Simulation summary

Formula; Symmetry; System; Theory; Ionization potential [eV]
Ba2InGaO5; Imma; (130) surface, ending in half a plane of Ga over O, from the bulk band edges; HSE; 4.92
(010) alpha-BaCr2O7 surface; -; outermost layer 2 O, subsurface 2 O and Cr2O2, from the bulk band edges; HSE; 9.33
(310) SbS2 surface; #12; outermost layer S, subsurface Sb, from the bulk band edges; HSE; 5.63
ZnPt(CN)4; P42/mcm; (102) surface, ending in CN over CN and ZnPt, from the bulk band edges; HSE; 8.21
(100) Sr3Ga4O9 surface; #2; outermost layer O, subsurface Sr, from the bulk band edges; r²SCAN; 5.54
(100) YBiO3 surface; #62; outermost layer 2 O, subsurface O, from the bulk band edges; r²SCAN; 5.89
Ag2GeS3; Cmc21; (100) surface, ending in AgS over GeS, from the bulk band edges; HSE; 6.21
InAl4S7; Pmn21; (100) surface, ending in InS over AlS2, from the bulk band edges; r²SCAN; 6.26
(311) spinel CdFe2O4 surface; #227; outermost layer half a plane of O, subsurface Fe, from the bulk band edges; r2SCAN+U; 6.59
(010) CaNb2O3(PO4)2 surface; #15; outermost layer 2 O, subsurface 2 O, from the bulk band edges; r²SCAN; 8.56
(013) CaFeOSe surface; #62; outermost layer O, subsurface Fe, from the bulk band edges; HSE; 5.16
(001) CuWO3F2 surface; #11; outermost layer half a plane of Cu, subsurface 2 F, from the bulk band edges; r²SCAN; 8.31